formula, symmetry, case, theory, remark, result
1T-rhodium ditelluride, P-3m1, -, DFT (PBEsol), -, density of states N(E) averaged over approximately EF ± 0.2 eV 0.531 states/eV per atom; Fermi velocity averaged over the Fermi surface 6.496 10⁵ m/s
tetragonal Ga2BC2, I4/mmm, -, DFT-LDA, -, density of states N(E) averaged over approximately EF ± 0.2 eV 0.146 states/eV per atom
cubic HfRuSi, F-43m, -, DFT (PBE), -, density of states N(E) averaged over approximately EF ± 0.2 eV 1.293 states/eV per atom; Fermi velocity averaged over the Fermi surface 3.008 10⁵ m/s
Au2Zn, Fd-3m, -, WC, -, density of states N(E) averaged over approximately EF ± 0.2 eV 0.347 states/eV per atom
hexagonal TlBi2, P6/mmm, -, PW91, -, density of states N(E) averaged over approximately EF ± 0.2 eV 0.508 states/eV per atom; unscreened plasma energy averaged over polarisation directions 7.254 eV; ωp (basal plane) 6.693 eV; c-axis Drude plasma frequency 8.262 eV; ρ0λ averaged over transport directions 10.96 10⁻¹⁶ Ω m²; basal-plane ρλ 12.77 10⁻¹⁶ Ω m²
Li2LaGa, Fm-3m, -, DFT (PBE), doubtful, density of states N(E) averaged over approximately EF ± 0.2 eV 0.289 states/eV per atom
trigonal SnWS2Se2, P3m1, -, optB88-vdW, -, density of states N(E) averaged over approximately EF ± 0.2 eV 0.273 states/eV per atom; arithmetic mean of the Voigt and Reuss shear moduli 23.63 GPa; VRH-averaged elastic modulus E 59.28 GPa; c11 130.4 GPa; c12 32.97 GPa; c13 15.32 GPa
monoclinic silver (Ag), C2/m, "(001) biaxial strain, ε∥ = +2.4%, ε⊥ = 0", DFT-LDA, -, density of states N(E) averaged over approximately EF ± 0.2 eV 0.264 states/eV per atom; Fermi velocity averaged over the Fermi surface 14.20 10⁵ m/s; strain energy Es 15.44 meV/atom; average of the two in-plane principal stresses (tension taken as positive) 5.837 GPa